First-principles data

formula, case, method, remark, undoped-host L-valley offset E_L − E_c [eV], L-valley energy shift with respect to the CB edge due to doping [eV], Δ-valley energy at 0.81 Γ–X relative to the CBM (undoped) [eV], doping-induced shift of the conduction band valley at 0.81 of the way from Γ to X relative to the band edge [eV]
"Si-substituted GaSb (F-43m, 1.56% Si occupancy on the Ga site, 2.7×10²⁰ cm⁻³)", "neutral dopants in a periodic supercell, lattice constants fixed at the undoped r2SCAN+rVV10 values, without SOC", TASK on r2SCAN geometries, not checked against measurements, 0.217, 0.036, 0.670, 0.010